bare amorphous InGaZnO4, C atom (in C2H5; bonded to 2 H and C, and to Ga of the surface) of reacted AlEt3 (split into C4H10Al (on O) and C2H5 (on Ga)), coverage 0.86 per nm² by r2SCAN+rVV10 (remark: one small patch, and a learned potential made the glass; other products may be lower) → bond length C-H 1.09 Å, bond length C-C 1.53 Å, bond length C-Ga (to the surface) 1.95 Å, height above the adsorbate-free surface's top heavy atom 0.7 Å
SeEt2 adsorbed on bare Cu(111), non-dissociative adsorption, θ = 1.14 nm⁻² by vdW-DF2 (remark: the same calculation in r2SCAN+rVV10 missed its lab check) → adsorption energy (negative if bound) -0.75 eV
gas-phase dissociative ionization e⁻ + InCl(OiPr) → In(OiPr) + Cl⁺ + 2 e⁻ by PBE0-D3(BJ)//ωB97X-D3(BJ) (remark: not checked against measurements) → thermochemical threshold energy at 0 K 15.10 eV
GaN (gallium nitride) (P6_3mc), periodically ordered alloy containing 1 Sc_Ga per 2 Ga lattice sites, B4 (wurtzite) lattice, electrically neutral P3m1 cell of GaScN2, layered ordering with all-Sc (0001) planes, [-12-10] shear deformation on (10-10), all other stresses held at zero by HSE06 on r2SCAN geometries (remark: not checked against measurements; earlier instabilities weren't tested) → ideal shear strength (estimated at r2SCAN's peak strain) 8.64 GPa